Calculated properties

| Formula | Space group | System | Method | Result |
|---|---|---|---|---|
| Cu | Fm-3m | solute Pb on the (100) surface, unreconstructed, with the step along [011], on the vicinal (9 -1 1) surface with terraces 11.4 Å wide, one Pb per 7.6 Å of step, with Pb in place of a step-edge Cu atom | DFT (PBEsol) | z − z(unrelaxed step edge) 0.53 Å; signed horizontal distance from the ideal, unrelaxed step edge (downhill positive) 0.15 Å; d_min(Pb-Cu) 2.65 Å |
| hexagonal Ru | #194 | adsorbed O* on the (0001) facet, unreconstructed vicinal (011̄9) surface with alternating A and B steps, mean terrace width 10.5 Å, O at the close-packed B step (triangular microfacet), bound to 2 step-edge Ru, one O per 8.1 Å of step length | DFT (PBEsol) | z − z(unrelaxed step edge) 1.03 Å; signed horizontal distance from the ideal, unrelaxed step edge (downhill positive) 0.55 Å; d_min(O-Ru) 1.88 Å |